First-principles data

Task: estimate the LAK with a full core hole on r2SCAN geometries result for an O atom (neighbours Ga at 1.81 Å (which has 4 O), Ga at 1.86 Å (4 O), In at 2.23 Å (6 O); 2.62 Å from the defect) at an O vacancy (charge +2; the missing O was bonded to 1 In, 1 Ga and 2 Zn; nearest metals Zn at 1.9 Å, Ga at 2.1 Å, Zn at 2.5 Å, In at 3.0 Å and Ga at 3.1 Å) in non-crystalline InGaZnO4 (remark: such values missed their lab check; a learned potential made the glass).
Answer: O K-edge XAS onset shift vs. the same atom in the defect-free structure 0.15 eV and O K-edge absorption centroid shift relative to the same atom without the defect 0.10 eV

Task: estimate the r2SCAN with a full core hole result for an O atom (neighbours Zn at 1.96 Å (which has 4 O), Ga at 1.99 Å (3 O), Zn at 2.00 Å (4 O), Zn at 2.09 Å (4 O); 3.05 Å from the defect) at an O vacancy (charge 0; the missing O was bonded to 1 In, 1 Ga and 1 Zn; nearest metals Ga at 1.5 Å, Zn at 1.7 Å, In at 2.4 Å, Zn at 3.2 Å and In at 3.7 Å) in amorphous indium gallium zinc oxide with an atomic ratio of In:Ga:Zn = 5:1:6 (remark: such values missed their lab check; a learned potential made the glass).
Answer: O K-edge XAS onset shift vs. the same atom in the defect-free structure -0.42 eV and O K-edge absorption centroid shift relative to the same atom without the defect -0.07 eV

Q: What does LAK with a full core hole on r2SCAN geometries give for an O atom (neighbours Ga at 1.84 Å (which has 4 O), Ga at 1.92 Å (4 O), Zn at 2.03 Å (4 O); 2.14 Å from the defect) at an O vacancy (charge 0; the missing O was bonded to 1 In, 2 Ga and 1 Zn; nearest metals Ga at 1.6 Å, In at 1.7 Å, Ga at 2.1 Å, Zn at 2.5 Å and Zn at 3.6 Å) in amorphous In-Ga-Zn oxide (In:Ga:Zn = 1:2:1) (remark: such values missed their lab check; a learned potential made the glass)?
A: The O K-edge XAS onset shift vs. the same atom in the defect-free structure is -0.21 eV and the O K-edge absorption centroid shift relative to the same atom without the defect is -0.24 eV.

Task: estimate the r2SCAN with a full core hole result for an O atom (of a hydroxyl; neighbours Ga at 1.97 Å (which has 5 O), Zn at 2.10 Å (4 O), Zn at 2.21 Å (4 O); H at 0.971 Å; 0.97 Å from the defect) at interstitial H (charge +1; as a hydroxyl; nearest metals Ga at 2.3 Å, Zn at 2.4 Å, Zn at 2.5 Å, Zn at 2.6 Å and In at 3.1 Å) in amorphous indium gallium zinc oxide with an atomic ratio of In:Ga:Zn = 1:1:2 (remark: such values missed their lab check; a learned potential made the glass).
Answer: O K-edge XAS onset shift vs. the same atom in the defect-free structure 1.46 eV and O K-edge absorption centroid shift relative to the same atom without the defect 0.44 eV

Q: What does LAK with a full core hole on r2SCAN geometries give for an O atom (of a hydroxyl; neighbours In at 2.11 Å (which has 5 O), In at 2.14 Å (6 O); H at 0.988 Å; 0.99 Å from the defect) at interstitial H (charge +1; as a hydroxyl; nearest metals In at 2.4 Å, In at 2.6 Å, In at 2.8 Å, In at 2.9 Å and In at 3.4 Å) in amorphous In-Ga-Zn oxide (In:Ga:Zn = 3:1:2) (remark: such values missed their lab check; a learned potential made the glass)?
A: The O K-edge XAS onset shift vs. the same atom in the defect-free structure is 1.81 eV and the O K-edge absorption centroid shift relative to the same atom without the defect is 1.18 eV.

Task: estimate the r2SCAN with a full core hole result for an O atom (of a hydroxyl; neighbours Zn at 2.04 Å (which has 5 O), Zn at 2.05 Å (4 O), In at 2.14 Å (5 O); H at 0.991 Å; 0.99 Å from the defect) at interstitial H (charge +1; as a hydroxyl; nearest metals In at 2.5 Å, Zn at 2.5 Å, Zn at 2.5 Å, Zn at 2.7 Å and In at 2.8 Å) in amorphous indium gallium zinc oxide with an atomic ratio of In:Ga:Zn = 1:1:4 (remark: such values missed their lab check; a learned potential made the glass; includes a lasting rearrangement of the glass).
Answer: O K-edge XAS onset shift vs. the same atom in the defect-free structure 1.89 eV and O K-edge absorption centroid shift relative to the same atom without the defect 0.98 eV

Task: estimate the r2SCAN with half a core hole result for an O atom (of a hydroxyl; neighbours Zn at 2.16 Å (which has 4 O), In at 2.25 Å (5 O), Zn at 2.26 Å (5 O); H at 0.974 Å; 0.97 Å from the defect) at interstitial H (charge +1; as a hydroxyl; nearest metals Zn at 2.2 Å, Zn at 2.3 Å, In at 2.7 Å, In at 2.8 Å and Zn at 2.9 Å) in a-InZnO (In:Zn = 1:3) (remark: such values missed their lab check; a learned potential made the glass).
Answer: O K-edge XAS onset shift vs. the same atom in the defect-free structure 1.91 eV and O K-edge absorption centroid shift relative to the same atom without the defect 1.06 eV

Task: estimate the LAK with a full core hole on r2SCAN geometries result for an O atom (neighbours Ga at 2.03 Å (which has 5 O), In at 2.03 Å (4 O), In at 2.14 Å (5 O), In at 2.39 Å (7 O); 2.75 Å from the defect) at an O vacancy (charge +2; the missing O was bonded to 3 In and 1 Zn; nearest metals In at 2.4 Å, Zn at 2.5 Å, In at 2.6 Å, In at 2.6 Å and In at 3.4 Å) in amorphous indium gallium zinc oxide with an atomic ratio of In:Ga:Zn = 2:1:1 (remark: such values missed their lab check; a learned potential made the glass).
Answer: O K-edge XAS onset shift vs. the same atom in the defect-free structure -0.21 eV and O K-edge absorption centroid shift relative to the same atom without the defect -0.18 eV

Task: estimate the LAK with a full core hole on r2SCAN geometries result for an O atom (of a hydroxyl; neighbours Zn at 2.06 Å (which has 4 O), In at 2.28 Å (6 O), In at 2.29 Å (6 O); H at 0.972 Å; 0.97 Å from the defect) at interstitial H (charge +1; as a hydroxyl; nearest metals Zn at 2.5 Å, In at 2.6 Å, In at 2.6 Å, Zn at 2.6 Å and Zn at 2.9 Å) in a-InZnO (In:Zn = 1:1) (remark: such values missed their lab check; a learned potential made the glass; includes a lasting rearrangement of the glass).
Answer: O K-edge XAS onset shift vs. the same atom in the defect-free structure 1.96 eV and O K-edge absorption centroid shift relative to the same atom without the defect 0.74 eV

Q: What does r2SCAN with a full core hole give for an O atom (of a hydroxyl; neighbours Ga at 1.88 Å (which has 4 O), Ga at 2.08 Å (5 O); H at 0.977 Å; 0.98 Å from the defect) at interstitial H (charge +1; as a hydroxyl; nearest metals Ga at 2.4 Å, Ga at 2.5 Å, Ga at 2.5 Å, Ga at 2.7 Å and Ga at 2.8 Å) in non-crystalline Ga2O3 (remark: such values missed their lab check; a learned potential made the glass)?
A: The O K-edge XAS onset shift vs. the same atom in the defect-free structure is 1.30 eV and the O K-edge absorption centroid shift relative to the same atom without the defect is 1.19 eV.

Task: estimate the r2SCAN with a full core hole result for an O atom (of a hydroxyl; neighbours Ga at 1.96 Å (which has 5 O), In at 2.37 Å (5 O), In at 2.40 Å (6 O); H at 0.976 Å; 0.98 Å from the defect) at interstitial H (charge +1; as a hydroxyl; nearest metals Ga at 2.4 Å, In at 2.6 Å, In at 2.7 Å, In at 3.0 Å and Ga at 3.3 Å) in amorphous indium gallium zinc oxide with an atomic ratio of In:Ga:Zn = 2:2:1 (remark: such values missed their lab check; a learned potential made the glass; includes a lasting rearrangement of the glass).
Answer: O K-edge XAS onset shift vs. the same atom in the defect-free structure 1.94 eV and O K-edge absorption centroid shift relative to the same atom without the defect 0.79 eV

Q: What does r2SCAN with half a core hole give for an O atom (neighbours Ga at 1.90 Å (which has 4 O), Ga at 2.04 Å (5 O), Zn at 2.05 Å (4 O); 2.38 Å from the defect) at an O vacancy (charge +2; the missing O was bonded to 2 In, 1 Ga and 1 Zn; nearest metals In at 2.1 Å, Ga at 2.2 Å, Zn at 2.5 Å, Zn at 3.6 Å and In at 3.6 Å) in amorphous indium gallium zinc oxide with an atomic ratio of In:Ga:Zn = 1:3:2 (remark: such values missed their lab check; a learned potential made the glass)?
A: The O K-edge XAS onset shift vs. the same atom in the defect-free structure is -0.32 eV and the O K-edge absorption centroid shift relative to the same atom without the defect is -0.78 eV.